First-principles data

CCSD(T)//ωB97X-D3(BJ) gives dissociative electron capture by Ni(CO)(PF3) in the gas phase giving Ni(CO) + PF3⁻ (remark: not checked against measurements; some of this molecule's thresholds have a large triples correction) a thermodynamic threshold (T = 0 K) of 2.06 eV. PBE0-D3(BJ)//ωB97X-D3(BJ) predicts that the gas-phase dissociative electron attachment e⁻ + Hf(NMe2)3(SMe) → Hf(NMe2)3 + SMe⁻ (remark: not checked against measurements) has a thermodynamic threshold (T = 0 K) of 2.33 eV. ωB97M-V//ωB97X-D3(BJ) predicts that the gas-phase ion-pair formation e⁻ + BMe2Ph → BMePh⁺ + CH3⁻ + e⁻ (remark: not checked against measurements) has a thermodynamic threshold (T = 0 K) of 10.05 eV. r2SCAN-D4//ωB97X-D3(BJ) predicts that the gas-phase dissociative ionization e⁻ + W(CO)4(PMe3) → W(CO)3(PMe3) + CO⁺ + 2 e⁻ (remark: not checked against measurements) has a thermodynamic threshold (T = 0 K) of 16.01 eV. PBE0-D3(BJ)//ωB97X-D3(BJ) predicts that the gas-phase dissociative electron attachment e⁻ + VPhCl3 → VPhCl2⁻ + Cl (remark: not checked against measurements) has a thermodynamic threshold (T = 0 K) of 0.94 eV. r2SCAN-D4//ωB97X-D3(BJ) predicts that the gas-phase reaction e⁻ + Nb(i-C3H7)Cl4 → NbCl4⁻ + i-C3H7⁺ + e⁻ (remark: not checked against measurements) has a thermodynamic threshold (T = 0 K) of 6.36 eV. PBE0-D3(BJ)//ωB97X-D3(BJ) gives the gas-phase dissociative ionization e⁻ + Zr(OMe)3(SMe) → Zr(OMe)3 + SMe⁺ (rearranged) + 2 e⁻ (remark: not checked against measurements) a thermodynamic threshold (T = 0 K) of 11.57 eV. r2SCAN-D4//ωB97X-D3(BJ) predicts that the gas-phase ion-pair formation e⁻ + W(CO)5(PMe3) → W(CO)4(PMe3)⁻ + CO⁺ + e⁻ (remark: not checked against measurements) has a thermodynamic threshold (T = 0 K) of 14.21 eV. ωB97M-V//ωB97X-D3(BJ) predicts that the gas-phase dissociative ionization e⁻ + Mn(iPr-amd)2 → Mn(iPr-amd) + iPr-amd⁺ (rearranged) + 2 e⁻ (iPr-amd: N,N'-diisopropylacetamidinato) (remark: not checked against measurements) has a thermodynamic threshold (T = 0 K) of 9.71 eV. r2SCAN-D4//ωB97X-D3(BJ) gives the gas-phase ion-pair formation e⁻ + Sn(iPr)(NMe2)2 → Sn(iPr)(NMe2)⁻ + NMe2⁺ (rearranged) + e⁻ (remark: not checked against measurements) a thermodynamic threshold (T = 0 K) of 6.42 eV. PBE0-D3(BJ)//ωB97X-D3(BJ) gives the gas-phase dissociative ionization e⁻ + WCl5(thf) → WCl4(thf)⁺ + Cl + 2 e⁻ (thf: tetrahydrofuran) (remark: not checked against measurements) a thermodynamic threshold (T = 0 K) of 10.02 eV. B2GP-PLYP-D3(BJ)//ωB97X-D3(BJ) gives the gas-phase ion-pair formation e⁻ + As(NMe2) → As⁻ + NMe2⁺ (rearranged) + e⁻ (remark: not checked against measurements; a ground state's spin is unsure) a thermodynamic threshold (T = 0 K) of 7.24 eV.